Calculated properties

Task: estimate the PBEsol result for the (001) surface of HfSnSe4 (I41/a) (13.7 Å film).
Answer: density of states within about 0.2 eV of the Fermi level 0.234 states/eV per atom

Task: estimate the PBE result for the (101) surface plane of Zr-Ni compound Zr2Ni (I4/mcm) (10.0 Å thick).
Answer: density of states within about 0.2 eV of the Fermi level 1.140 states/eV per atom

Task: estimate the PBE result for the (100) surface plane of Rh-Co-Al compound Rh3Co2Al5 (C2/m) (18.0 Å thick).
Answer: density of states within about 0.2 eV of the Fermi level 0.400 states/eV per atom

Task: estimate the PBE result for the (001) surface of Ba2BiSb2 (Immm) (10.0 Å film).
Answer: density of states within about 0.2 eV of the Fermi level 0.518 states/eV per atom

Task: estimate the PBE result for ordered Hf0.5Zr0.5N(11-20) surface (P-6m2) (4.7 Å thick).
Answer: density of states within about 0.2 eV of the Fermi level 0.635 states/eV per atom

Task: estimate the PBE result for a (001)-oriented slab of Mg-Zn compound Mg2Zn (~10 Å slab cut parallel to the {0001} planes of the hexagonal parent structure).
Answer: density of states within about 0.2 eV of the Fermi level 0.346 states/eV per atom

Q: What does LDA give for the (010) surface plane of HfZr2N3 (hafnium zirconium nitride) (Immm) (4.5 Å thick)?
A: The density of states within about 0.2 eV of the Fermi level is 0.422 states/eV per atom.

Q: What does LDA give for the (10-10) surface of ZrS (P63/mmc) (5.8 Å film) (remark: doubtful)?
A: The density of states within about 0.2 eV of the Fermi level is 0.480 states/eV per atom.

Task: estimate the rev-vdW-DF2 result for HfSeTe (P3m1).
Answer: density of states within about 0.2 eV of the Fermi level 0.222 states/eV per atom and mean Fermi velocity 3.808 10⁵ m/s

Q: What does rev-vdW-DF2 give for a sheet of MnPSe3 (C2/m) (2 layers)?
A: The density of states within about 0.2 eV of the Fermi level is 0.411 states/eV per atom, the spin polarisation near the Fermi level is 50.82 % and the largest spin moment on one atom is 4.022 μB.

Q: What does LDA give for Na2Au2PbGe (Cm)?
A: The density of states within about 0.2 eV of the Fermi level is 0.281 states/eV per atom.

Task: estimate the r2SCAN result for ordered NiGe0.5Si0.5(100) surface (P21) (4.6 Å thick).
Answer: density of states within about 0.2 eV of the Fermi level 0.375 states/eV per atom

Task: estimate the PBEsol result for tetragonal LaC2(110) surface (I4/mmm) (11.0 Å thick).
Answer: density of states within about 0.2 eV of the Fermi level 0.353 states/eV per atom

Q: What does r2SCAN give for TaSi3C2Ge2(11-20) surface (P3m1) (6.7 Å thick)?
A: The density of states within about 0.2 eV of the Fermi level is 0.288 states/eV per atom.

Q: What does PBE give for Si2CGe (Cm)?
A: The density of states within about 0.2 eV of the Fermi level is 0.127 states/eV per atom.

Task: estimate the r2SCAN result for a (0001) film of Li (about 10 Å thick, with Ag for the outermost Li).
Answer: density of states within about 0.2 eV of the Fermi level 0.350 states/eV per atom

Q: What does WC give for GeSb2Te4(10-11) surface (R-3m) (7.3 Å thick)?
A: The density of states within about 0.2 eV of the Fermi level is 0.671 states/eV per atom.

Task: estimate the PBEsol result for the Ta-Mo compound TaMo (Cmmm).
Answer: density of states within about 0.2 eV of the Fermi level 0.669 states/eV per atom and mean Fermi velocity 6.945 10⁵ m/s

Q: What does r2SCAN give for Sc2CN (P4/mmm)?
A: The density of states within about 0.2 eV of the Fermi level is 0.426 states/eV per atom and the mean Fermi velocity is 5.389 10⁵ m/s.

Task: estimate the RPBE result for the (110) surface of Mn2CdSi (P4/mmm) (3.9 Å film).
Answer: density of states within about 0.2 eV of the Fermi level 0.723 states/eV per atom, spin polarisation near the Fermi level -35.17 % and largest spin moment on one atom 3.215 μB

Task: estimate the PBE+D3 result for MgAl5 (C2/m).
Answer: density of states within about 0.2 eV of the Fermi level 0.369 states/eV per atom

Task: estimate the PBE+D3(BJ) result for a nanosheet of Ta4MoS10 (tantalum molybdenum sulfide) (Cm) (1-layer-thick film).
Answer: density of states within about 0.2 eV of the Fermi level 0.498 states/eV per atom

Task: estimate the PBE result for the (010) surface plane of Ta2NbN3 (tantalum niobium nitride) (Amm2) (4.4 Å thick).
Answer: density of states within about 0.2 eV of the Fermi level 0.952 states/eV per atom

Task: estimate the PBEsol result for the (100) surface plane of Pt-Ni-Al compound PtNiAl2 (Pmn21) (6.2 Å thick).
Answer: density of states within about 0.2 eV of the Fermi level 0.457 states/eV per atom

Task: estimate the PBEsol result for the (110) surface plane of Ru2ZnSi (ruthenium zinc silicide) (P4/mmm) (6.2 Å thick).
Answer: density of states within about 0.2 eV of the Fermi level 1.044 states/eV per atom

Q: What does LDA give for the (101) surface plane of Zr2Si (zirconium silicide) (I4/mcm) (8.2 Å thick)?
A: The density of states within about 0.2 eV of the Fermi level is 0.901 states/eV per atom.

Task: estimate the r2SCAN result for 2H-Ag(0001) surface (14.4 Å thick).
Answer: density of states within about 0.2 eV of the Fermi level 0.290 states/eV per atom

Task: estimate the PBE result for the (10-10) surface plane of W-Mo compound WMo2 (P-3m1) (15.4 Å thick).
Answer: density of states within about 0.2 eV of the Fermi level 0.639 states/eV per atom

Task: estimate the PBE result for the (010) surface of TiTaAl4 (Amm2) (7.8 Å film).
Answer: density of states within about 0.2 eV of the Fermi level 0.505 states/eV per atom

Q: What does optB86b-vdW give for the (110) surface plane of Fe-Al compound FeAl (Pm-3m) (10.2 Å thick)?
A: The density of states within about 0.2 eV of the Fermi level is 1.051 states/eV per atom, the spin polarisation near the Fermi level is -54.50 % and the largest spin moment on one atom is 1.913 μB.

Task: estimate the PBE result for FeSi-type PtAl(001) surface (4.9 Å thick).
Answer: density of states within about 0.2 eV of the Fermi level 0.397 states/eV per atom

Q: What does PBE give for a (001)-oriented slab of Sc-Ag compound ScAg2 (~14 Å thick)?
A: The density of states within about 0.2 eV of the Fermi level is 0.721 states/eV per atom.